Calculated properties

* WSi2P4 (P63/mmc, hexagonal): r2SCAN+rVV10 with independent particles and HSE06's gap electronic contribution to the relative permittivity at the independent-particle level 12.91, difference in optical absorption threshold between polarizations 0.54 eV, theoretical maximum solar cell efficiency for a film 500 nm thick 32.9 %, absorption coefficient at 589 nm 10.60 per μm